## LiRu2Si (Fm-3m), on the lattice of LiCo2Si
MACE-MPA-0 (machine-learned potential) results
lowest optical phonon frequency at Γ (imaginary shown as negative): 260.6 cm^-1